gamma-TiH in P42/mmc, -1.2% biaxial strain in the (001) plane by WC → mean carrier speed at the Fermi energy 2.497 10⁵ m/s, strain energy Es 1.948 meV atom⁻¹, average of the two in-plane principal stresses (tension taken as positive) -2.733 GPa
WCoPtNi in Pmmm, on the lattice of FeCoPtNi by optB88-vdW (remark: doubtful) → mean carrier speed at the Fermi energy 2.466 10⁵ m/s
SiSn in P-3m1 by DFT-PBE → mean carrier speed at the Fermi energy 4.680 10⁵ m/s
MnNiP2 in P-3m1 by DFT-PBE (remark: doubtful) → mean carrier speed at the Fermi energy 4.369 10⁵ m/s
vanadium(III) nitride in P63/mmc, 9 GPa by DFT-PBEsol (remark: doubtful) → mean carrier speed at the Fermi energy 2.453 10⁵ m/s
CuO2Sn in P4mm by rev-vdW-DF2 → mean carrier speed at the Fermi energy 3.448 10⁵ m/s
AgNiCu2 in P4mm, on the lattice of CoNiCu2 by DFT-PBEsol → mean carrier speed at the Fermi energy 6.007 10⁵ m/s, polarization-averaged intraband plasma energy 6.802 eV, ab-plane unscreened plasma frequency 6.876 eV, c-axis Drude plasma frequency 6.651 eV, (ρλ)_avg over directions 7.257 10⁻¹⁶ Ω m², resistivity–mean free path product in the basal plane 6.742 10⁻¹⁶ Ω m²
barium monogermanide in Cmcm by DFT-PBE (remark: doubtful) → mean carrier speed at the Fermi energy 2.975 10⁵ m/s
GeSiTi2 in P-6m2 by optB88-vdW → mean carrier speed at the Fermi energy 3.199 10⁵ m/s
CoCuFePb in F-43m by DFT-PBEsol → mean carrier speed at the Fermi energy 4.053 10⁵ m/s, largest local magnetic moment (spin contribution) 2.809 μB
AlIn in P-6m2 by DFT-PBE (remark: doubtful) → mean carrier speed at the Fermi energy 15.21 10⁵ m/s
Pb3Y in Pm-3m by LDA (VWN) (remark: doubtful) → mean carrier speed at the Fermi energy 6.115 10⁵ m/s